DFT results

1. Li2CaMgN2 in P21/m: r2SCAN meta-GGA E_form -0.74 eV/atom
2. Ta3Mn8Al5 in P4/mmm: r2SCAN meta-GGA E_form -0.24 eV/atom
3. hexagonal BeNaSb in P6_3/mmc: r2SCAN meta-GGA E_form -0.30 eV/atom
4. orthorhombic HfONH in Pnma: r2SCAN+D4 E_form -2.10 eV/atom
5. rhombohedral Fe2Co3O8 in R-3m: r2SCAN+U E_form -1.21 eV/atom
6. La2Y3Sb3As in P63/mcm: r2SCAN meta-GGA E_form -1.32 eV/atom
7. orthorhombic Cd2OsY2La4 in Immm: r2SCAN meta-GGA E_form -0.21 eV/atom
8. tetragonal CoBeF4 in I-4: r2SCAN+U E_form -2.82 eV/atom
9. SmTlPb2 in P4/mmm: DFT (PBEsol) E_form -0.40 eV/atom
10. tetragonal AlOs2Ta5 in I4/mmm: DFT (PBE) E_form -0.24 eV/atom
11. triclinic NbCoF6 in P-1: r2SCAN+U E_form -2.92 eV/atom
12. rhombohedral TiPbBr6 in R-3: r2SCAN+rVV10 E_form -1.16 eV/atom
13. tetragonal Pt2LaSi2 in P4/nmm: r2SCAN meta-GGA E_form -1.19 eV/atom
14. NbCoC in Pnma: r2SCAN meta-GGA E_form -0.16 eV/atom
15. tetragonal Au2Ca2O5 in P4_2/m: DFT (PBE) E_form -1.44 eV/atom
16. tetragonal Rh2FeSc in P4/mmm: DFT (PBE) E_form -0.48 eV/atom
17. rhombohedral Bi2S3 in R-3m: r2SCAN+rVV10 E_form -0.42 eV/atom [lab value: Bi2S3 (D5_8 type, Pnma): formation enthalpy -149 kJ/mol (298 K)]
18. 2H-FeAgO2 in P6_3/mmc: r2SCAN+U E_form -1.17 eV/atom
19. monoclinic Al2Se3 in Cc: HSEsol E_form -0.98 eV/atom [lab value: Al2Se3 (phase not stated): formation enthalpy -135 kcal/mol (298 K)]
20. monoclinic Mn2Ba2As2O in C2/m: r2SCAN meta-GGA E_form -1.52 eV/atom
21. Cs2Cr2Cl3F3 in Cc: r2SCAN+U+rVV10 E_form -2.28 eV/atom
22. tetragonal Bi2Ni2ZrMg in P-4m2: r2SCAN meta-GGA E_form -0.41 eV/atom
23. tetragonal Ir6Hf2B in P4/mmm: r2SCAN meta-GGA E_form -0.86 eV/atom
24. cubic AlMgLi2 in F-43m: DFT (PBE) E_form -0.12 eV/atom
25. monoclinic FeCoCsO4 in C2: r2SCAN+U E_form -1.43 eV/atom
26. tetragonal ordered Mg0.5Cd0.5Te in I-42d: r2SCAN+rVV10 E_form -0.77 eV/atom
27. tetragonal FeMnO2 in P-4m2: r2SCAN+U E_form -1.67 eV/atom
28. trigonal PdAg2Br6 in P-31m: HSEsol E_form -0.32 eV/atom
29. hexagonal AlTa4C3 in P6_3/mmc: r2SCAN meta-GGA E_form -0.65 eV/atom
30. hexagonal Al3Zr5C in P6_3/mcm: r2SCAN meta-GGA E_form -0.57 eV/atom
31. orthorhombic CuRa4O5 in Cmcm: r2SCAN+rVV10 E_form -2.28 eV/atom
32. monoclinic CrMoB8 in P2/m: DFT (PBE) E_form -0.23 eV/atom